Computed values

## monoclinic InAlGa2O6 (Cm), neutral missing Ga atom (site 2 of 2), 30-atom cell, from the pure elements
GGA-PBEsol results
E_f: 9.10 eV

## TaMoSe4 (Cm)
r²SCAN+D3(BJ) results
V/N: 21.1 Å^3/atom

## WMoSi4 (C2/m), (110) surface, 8.9 Å film
GGA-PBEsol results
work function φ: 5.02 eV

## rhombohedral MgAg (10-10) surface (R-3m), 3.4 Å film
GGA-PBE results
remark: doubtful: it includes the strain energy of another functional's geometry
surface energy per unit area: 0.92 J/m²

## trigonal ZrSnS3Se (P3m1), N substituting for Se, 1 in 4
r²SCAN+D3(BJ) results
cell spin magnetic moment: 1.003 Bohr magnetons

## orthorhombic K2Au3 (100) surface (Immm), 9.7 Å film
r²SCAN results
surface energy per unit area: 0.41 J/m²

## rhombohedral TiTaSi2 (R-3m), neutral Ta-on-Ti antisite defect, 28-atom cell
GGA-PBE results
mean outward displacement of first-shell atoms from the defect site: 0.027 angstrom
largest host-atom relaxation distance: 0.029 angstrom

## hexagonal InGaO3 (10-10) surface (P63/mmc), 8.6 Å film
PBE+D3(BJ) results
electron affinity: 4.83 eV